According to r2SCAN+U, Mg3Mo2O6 in C2/c has a formation enthalpy of -2.49 eV atom⁻¹. According to r2SCAN+rVV10, TlSb in P21/c has a formation enthalpy of 0.03 eV atom⁻¹. At the r2SCAN level, Co₂Ti₃N₃ (cobalt titanium nitride) in I4/mmm shows a formation enthalpy of -1.39 eV atom⁻¹. At the r2SCAN+rVV10 level, CoC₄ (cobalt carbide) in P3̄m1 shows a formation enthalpy of 0.04 eV atom⁻¹. According to r2SCAN, Ba₂HfOS₃ in Immm has a formation enthalpy of -2.59 eV atom⁻¹. At the r2SCAN level, In₂IrO₅ (indium iridium oxide) in P1̄ (non-spin-polarized) shows a formation enthalpy of -1.32 eV atom⁻¹. At the optB86b-vdW level, germanium selenide in Pm shows a formation enthalpy of -0.23 eV atom⁻¹. Experiment gives GeSe (Pnma) a formation enthalpy of -50.3 kJ/mol (298.15 K, fluorine combustion calorimetry). At the PBEsol level, Ba-122 (Ba122) shows a formation enthalpy of -0.60 eV atom⁻¹. According to r2SCAN, Sc₅Pt₂ intermetallic in C2/c has a formation enthalpy of -0.86 eV atom⁻¹. According to r2SCAN, CaSn₆ intermetallic in R3̄m has a formation enthalpy of -0.19 eV atom⁻¹. According to r2SCAN, BaCdOS in I-4m2 has a formation enthalpy of -1.81 eV atom⁻¹. According to r2SCAN, Zr₂VSi (zirconium vanadium silicide) in I4/mmm has a formation enthalpy of -0.31 eV atom⁻¹. According to r2SCAN+rVV10, LaTiSbS₆ in Pnma has a formation enthalpy of -1.24 eV atom⁻¹. According to r2SCAN+rVV10, RhInSb₂ (rhodium indium antimonide) in P2₁/c has a formation enthalpy of -0.29 eV atom⁻¹. At the HSE06 level, Be₄Ni₃Al₅O₁₆ (beryllium nickel aluminum oxide) in C2/m shows a formation enthalpy of -2.46 eV atom⁻¹. According to r2SCAN, Hf2MnZn3 in R-3m has a formation enthalpy of -0.28 eV atom⁻¹.